First-principles data

C<sub>2</sub>HfN<sub>10</sub>Sc<sub>6</sub> (C2/m); r2SCAN; net magnetization 0.00 μ_B/atom
Hf5Tl2B8 (P-6m2); PBEsol; net magnetization 0.00 μ_B/atom
Nd<sub>2</sub>Ni<sub>2</sub>S (R-3m); r2SCAN (remark: 4f moments left out; the magnetic order is undecided); net magnetization 0.00 μ_B/atom
GaIrO<sub>8</sub>V<sub>2</sub> (Cm); r²SCAN+U; net magnetization 0.00 μ_B/atom
CrMn (Pm-3m); r2SCAN; net magnetization 0.36 μ_B/atom
TcZn16P7N24 (Pm, no. 6); r²SCANh (remark: the magnetic order is undecided); net magnetization 0.04 μ_B/atom
Hf2Ru5OsAl4 (P-3m1); r2SCAN (remark: the magnetic order is undecided); net magnetization 0.00 μ_B/atom
BPbZr (R-3m); PBEsol; net magnetization 0.00 μ_B/atom